{"compound": "zinc-blende AlP", "space_group": "F-43m", "method": "ensemble Monte Carlo (on r2SCAN's valleys corrected by HSE06)", "electron drift velocity at 100 kV/cm and 600 K [10⁷ cm/s]": 0.94}